low-density amorphous structure of InGaZnO4 at 5.53 grams per cubic centimetre, Zn atom (bonded to 4 O at 1.96 to 2.06 Å), quenched, defect-free, sample ID 6 by r2SCAN with semicore states (remark: such values missed their lab check; a learned potential made the glass) -> electric quadrupole interaction constant C_Q(⁶⁷Zn) 23.5 MHz